Computed values

| Compound | Symmetry | System | Theory | Remark | Mean distance between the dopant and its 14 nearest neighbours [Å] |
|---|---|---|---|---|---|
| NbW2CrP2 | P4mm | Ti substituting for Nb, 1 in 4 | GGA-PBE | doubtful: the cell, or its vacuum, may be too small for this result | 2.819 |